First-principles data

When C14H12MnNO3 (P-1) is calculated with r²SCAN+rVV10, the elastic constant (C24) is 0.4 GPa, the elastic constant (C25) is -0.7 GPa, the elastic constant (C26) is -3.2 GPa, the elastic constant (C34) is 1.5 GPa, the elastic constant (C35) is -1.4 GPa and the elastic constant (C36) is -0.4 GPa.
We ran r2SCAN on Sr2Mg3Ga2 (C2/m) and found that its elastic constant (C44) is 26.5 GPa, its elastic constant (C55) is 12.0 GPa, its elastic constant (C66) is 29.2 GPa, its elastic constant (C15) is 2.4 GPa, its elastic constant (C25) is -6.6 GPa and its elastic constant (C35) is 7.1 GPa.
When monoclinic Sc2GaGe (P21/m) is calculated with r2SCAN, the elastic constant (C44) is 89.4 GPa, the elastic constant (C55) is 61.0 GPa, the elastic constant (C66) is 54.6 GPa, the elastic constant (C15) is -16.9 GPa, the elastic constant (C25) is 9.0 GPa and the elastic constant (C35) is 0.3 GPa.
We ran r2SCAN on Ti4VFe (C2/m) and found that its elastic constant (C11) is 199 GPa, its elastic constant (C12) is 84.8 GPa, its elastic constant (C13) is 51.8 GPa, its elastic constant (C22) is 181 GPa, its elastic constant (C23) is 92.0 GPa and its elastic constant (C33) is 196 GPa.
When tetragonal FeCoAl2 (I4/mmm) is calculated with r2SCAN, the elastic constant (C11) is 323 GPa, the elastic constant (C12) is 67.2 GPa, the elastic constant (C13) is 107 GPa, the elastic constant (C33) is 220 GPa, the elastic constant (C44) is 129 GPa and the elastic constant (C66) is 121 GPa.
We ran r2SCAN on orthorhombic AuScGeS3 (Cmcm) and found that its elastic constant (C11) is 93.4 GPa, its elastic constant (C12) is 34.9 GPa, its elastic constant (C13) is 33.4 GPa, its elastic constant (C22) is 68.4 GPa, its elastic constant (C23) is 28.2 GPa and its elastic constant (C33) is 192 GPa.
We ran r²SCAN+U on triclinic MgCrSF5 (P1) and found that its elastic constant (C45) is 0.2 GPa, its elastic constant (C46) is -4.4 GPa and its elastic constant (C56) is -0.5 GPa.
When cubic CuGaAl (F-43m) is calculated with r2SCAN, the elastic constant (C11) is 159 GPa, the elastic constant (C12) is 78.8 GPa and the elastic constant (C44) is 64.9 GPa.
We ran r²SCAN+rVV10 on Ca2Bi3 (Immm) and found that its elastic constant (C44) is 6.0 GPa, its elastic constant (C55) is 26.2 GPa and its elastic constant (C66) is 18.1 GPa.
We ran r2SCAN on monoclinic Cs3VO(CO3)(O2)2 (Cm) and found that its elastic constant (C11) is 34.8 GPa, its elastic constant (C12) is 16.9 GPa, its elastic constant (C13) is 17.6 GPa, its elastic constant (C22) is 38.3 GPa, its elastic constant (C23) is 25.1 GPa and its elastic constant (C33) is 42.9 GPa.
When monoclinic Hg2Br3F (C2/m) is calculated with r²SCAN+rVV10, the elastic constant (C11) is 21.3 GPa, the elastic constant (C12) is 10.1 GPa, the elastic constant (C13) is 8.7 GPa, the elastic constant (C22) is 18.2 GPa, the elastic constant (C23) is 9.4 GPa and the elastic constant (C33) is 20.8 GPa.
When monoclinic Sc3Pd4Zn2 (C2/m) is calculated with r2SCAN, the elastic constant (C11) is 168 GPa, the elastic constant (C12) is 86.4 GPa, the elastic constant (C13) is 89.7 GPa, the elastic constant (C22) is 200 GPa, the elastic constant (C23) is 64.9 GPa and the elastic constant (C33) is 185 GPa.
We ran r2SCAN on monoclinic Mg3Au4In7 (C2/m) and found that its elastic constant (C11) is 101 GPa, its elastic constant (C12) is 48.5 GPa, its elastic constant (C13) is 55.5 GPa, its elastic constant (C22) is 68.3 GPa, its elastic constant (C23) is 45.8 GPa and its elastic constant (C33) is 76.3 GPa.
We ran r2SCAN on tetragonal Mn3ZnGa2 (P4/mmm) and found that its elastic constant (C11) is 156 GPa, its elastic constant (C12) is 36.6 GPa, its elastic constant (C13) is 76.4 GPa, its elastic constant (C33) is 120 GPa, its elastic constant (C44) is 81.6 GPa and its elastic constant (C66) is 70.4 GPa.
When tetragonal V2Al5 (P4/mbm) is calculated with r2SCAN, the elastic constant (C11) is 214 GPa, the elastic constant (C12) is 66.4 GPa, the elastic constant (C13) is 29.6 GPa, the elastic constant (C33) is 253 GPa, the elastic constant (C44) is 74.8 GPa and the elastic constant (C66) is 77.7 GPa.
We ran r2SCAN on monoclinic Pb2O(SO4) (C2/m) and found that its elastic constant (C11) is 94.1 GPa, its elastic constant (C12) is 34.5 GPa, its elastic constant (C13) is 27.1 GPa, its elastic constant (C22) is 80.5 GPa, its elastic constant (C23) is 20.2 GPa and its elastic constant (C33) is 73.3 GPa.